transition-state theory on r²SCAN+rVV10 run on a single Sn adatom at a B step (with a triangular microfacet) of Ir(111) (remark: this method missed its lab check on barriers; the program warned about an electronic state; only a scale, as the barrier is under 3 kT) finished: terrace hopping rate per path at 400 °C = 1e+11 s⁻¹
transition-state theory on RPBE with PBEsol's prefactor run on a single Cr adatom at an A step (with a square microfacet) of Pt(111) (remark: the same calculation in r2SCAN+rVV10 missed its lab check on barriers) finished: terrace hopping rate per path at 25 °C = 9.7e+09 s⁻¹, terrace hopping rate per path at 100 °C = 3e+10 s⁻¹, terrace hopping rate per path at 250 °C = 1.1e+11 s⁻¹
transition-state theory on PBEsol run on one Sb adatom at the A step of Pd(111), the step with a square microfacet (remark: the same calculation in r2SCAN+rVV10 missed its lab check on barriers; only a scale, as the barrier is under 3 kT) finished: terrace hopping rate per path at 250 °C = 1.7e+11 s⁻¹, terrace hopping rate per path at 400 °C = 3e+11 s⁻¹
transition-state theory on r²SCAN+rVV10 with PBEsol's prefactor run on a single Zn adatom at a B step (with a triangular microfacet) of Ru(0001) (remark: this method missed its lab check on barriers; the program warned about an electronic state; the slab's magnetism may be an artefact; only a scale, as the barrier is under 3 kT) finished: terrace hopping rate per path at 250 °C = 1.8e+11 s⁻¹, terrace hopping rate per path at 400 °C = 3.1e+11 s⁻¹
transition-state theory on r²SCAN+rVV10 with RPBE's prefactor run on one Zr adatom at the A step of Co(0001), the step with a square microfacet (remark: this method missed its lab check on barriers) finished: terrace hopping rate per path at 25 °C = 7e+09 s⁻¹, terrace hopping rate per path at 100 °C = 2.2e+10 s⁻¹, terrace hopping rate per path at 250 °C = 7.9e+10 s⁻¹
transition-state theory on r²SCAN+rVV10 run on Hf/Cu(100), single adatom at a close-packed step (remark: this method missed its lab check on barriers; the adatom is metastable, as it's lower once it enters or rearranges the surface) finished: terrace hopping rate per path at 25 °C = 160 s⁻¹, terrace hopping rate per path at 100 °C = 17000 s⁻¹, terrace hopping rate per path at 250 °C = 3.4e+06 s⁻¹, terrace hopping rate per path at 400 °C = 6.4e+07 s⁻¹
transition-state theory on r²SCAN+rVV10 run on Mg/W(110), single adatom at a close-packed step (remark: this method missed its lab check on barriers; the slab's magnetism may be an artefact) finished: terrace hopping rate per path at 25 °C = 1.7e+08 s⁻¹, terrace hopping rate per path at 100 °C = 1.2e+09 s⁻¹, terrace hopping rate per path at 250 °C = 1.2e+10 s⁻¹, terrace hopping rate per path at 400 °C = 4.1e+10 s⁻¹